First-principles data

Crystal  System  Method  Remark  Mean cation–O bond length for 3-coordinate O on the higher-vacuum-level side [Å]  Mean atoms-in-molecules (AIM) charge per O atom bonded to 3 cations at the face whose vacuum level lies higher [e]  Mean bond length of peroxide O bound to 1 cation (at the face with the higher vacuum level) [Å]  Mean Bader charge of peroxide O bound to 1 cation (at the face with the higher vacuum level) [e]
freestanding (110)-oriented HfO₂ thin film 8 cation layers thick, cut from the ferroelectric orthorhombic Pca2_1 phase  36 Å² surface cell with 1 O chemisorbed on each side in a peroxide configuration, polar along [001]  r²SCAN+rVV10  not checked against measurements  2.10  -1.30  2.00  -0.63